Calculated properties

1. pyrite-type magnesium fluoride: PET-OMAD-S (machine-learned potential) elastic Debye temperature 628.8 K; vs experimental value: MgF2 (tetragonal, P42/mnm): Debye temperature 535 K (single crystal)
2. triclinic AlPSSe3 (space group P1): r2SCAN meta-GGA elastic Debye temperature 236.6 K
3. orthorhombic indium vanadate (space group Cmcm): r2SCAN meta-GGA elastic Debye temperature 434.7 K
4. monoclinic Zn2SnMgTe4 (space group C2/m): HSE06 hybrid DFT elastic Debye temperature 221.2 K
5. hexagonal BeRbSb (space group P-6m2): DFT (PBEsol) elastic Debye temperature 255.0 K
6. orthorhombic Ti2NbHfC4 (space group Cmmm): DFT (PBEsol) elastic Debye temperature 746.3 K
7. orthorhombic Ti2PbCaO6 (space group Pmm2): DFT (PBEsol) elastic Debye temperature 369.2 K
8. Cd2HgS2Se (space group Imm2): DFT (PBEsol) elastic Debye temperature 186.0 K
9. tetragonal ZnMnLa6N2 (space group I4/mmm): HSE03 (remark: doubtful) elastic Debye temperature 234.3 K
10. Nb2ZnGa5 (space group Cmmm): r2SCAN meta-GGA elastic Debye temperature 468.6 K
11. monoclinic ordered Na0.5Li0.5AuPbTe2 (space group P2): PET-MAD-S 1.6 (machine-learned potential) elastic Debye temperature 111.4 K
12. orthorhombic silicon carbide (space group I2_12_12_1): r2SCAN meta-GGA elastic Debye temperature 1002 K; vs experimental value: SiC (phase not stated): Debye temperature 1200 K (298 K)
13. orthorhombic Al4Pd2Cu (space group Cmmm): DFT (PBEsol) elastic Debye temperature 441.9 K
14. orthorhombic ordered Cs0.4K0.6Cl0.2I0.8 (space group Immm): MACE-MPA-0 (machine-learned potential) elastic Debye temperature 114.2 K
15. trigonal InLiP (space group P-3m1): DFT (PBEsol) elastic Debye temperature 341.6 K
16. trigonal NbMnLaO6 (space group P312): DFT (PBEsol) elastic Debye temperature 447.1 K